Calculated properties

monoclinic Ti<sub>2</sub>Mo<sub>3</sub> (100) surface (C2/m), 12.7-Å-thick slab
functional: WC
remark: doubtful: it includes the strain energy of another functional's geometry
surface energy γ: 2.49 J m-2

tetragonal ScZrBi (P4/nmm)
functional: r2SCAN
a: 4.291 Å
lattice parameter c: 7.966 Å
crystal density: 7.815 g cm⁻³
average nearest-neighbour interatomic distance: 3.016 Å
minimum interatomic distance: 3.007 Å

LaNi3Cu (Imma), neutral Ni vacancy (6-fold site), 30-atom cell, from the pure elements
functional: MS-PBEl
remark: doubtful: it includes the strain energy of another functional's geometry
formation enthalpy: 0.94 eV

triclinic InAlGaAs<sub>2</sub>Sb (P1)
functional: PET-OMAD-S (machine-learned potential)
incompressibility: 55 GPa

tetragonal Cu<sub>2</sub>CdSnTe<sub>4</sub> (I-42m), substitutional Ta impurity at the Cu site, 1/8 substitution
functional: HSE06
remark: doubtful: it includes the strain energy of another functional's geometry
substitution energy E<sub>sub</sub>: 2.96 eV

MgHf2Ga9 (P4/mmm), neutral Ga-on-Hf antisite, 24-atom cell
functional: EV93
N(E) within ~0.4 eV of E<sub>F</sub>: 0.402 states/eV per atom

tetragonal ordered PbSe<sub>0.4</sub>Te<sub>0.6</sub> (100) surface (I4/mmm), 4.5-Å-thick slab
functional: HSE12
remark: doubtful: it includes the strain energy of another functional's geometry
surface energy γ: 0.16 J m-2

monoclinic Sb<sub>2</sub>AsS<sub>2</sub> (C2/m), free-standing 2D crystal, layer count 3
functional: SCAN+rVV10
conduction band minimum below the vacuum level: 3.82 eV

cubic silver arsenate (Ag<sub>3</sub>AsO<sub>4</sub>) (P-43n), substitutional Ta impurity at the As site, 1/4 substitution
functional: r2SCAN
a: 6.165 Å
average of the 4 shortest interatomic distances from the doping site: 1.863 Å
change in cell volume per atom: 1.232 %

LaAg4Sn (F-43m), neutral Sn-on-Ag antisite, 24-atom cell, from the pure elements
functional: HSE06
remark: doubtful: it includes the strain energy of another functional's geometry
formation enthalpy: 0.34 eV

hexagonal Y<sub>6</sub>MnSn<sub>2</sub> (10-10) surface (P-62m), 14.0-Å-thick slab
functional: HSE06
calculated bandgap energy: 0.00 eV

orthorhombic ordered Na<sub>0.25</sub>Li<sub>0.75</sub>PoSeS (C222)
functional: PBEsol
crystal density: 5.849 g cm⁻³
average nearest-neighbour interatomic distance: 2.773 Å
a: 8.204 Å
b: 11.21 Å
lattice parameter c: 8.171 Å
mean separation ⟨d⟩ between sodium and its 6 closest neighbors: 2.963 Å

tetragonal Ba<sub>2</sub>SrPbO<sub>5</sub> (P-42m)
functional: MS1
atomic volume: 20.5 Å^3/atom

rhombohedral Ni<sub>2</sub>CuAl<sub>4</sub> (R-3m)
functional: r²SCAN-L
N(E) within ~0.2 eV of E<sub>F</sub>: 0.350 states/eV per atom

rhombohedral HfAs (R3m), neutral C at an interstitial site, 28-site supercell
functional: PBEsol
N(E) within ~0.4 eV of E<sub>F</sub>: 0.304 states/eV per atom

tetragonal Ca<sub>4</sub>LaSe<sub>5</sub> (I4/mmm)
functional: PET-OMat-S (machine-learned potential)
lowest zone-centre optic mode frequency (negative when imaginary): 46.03 cm-1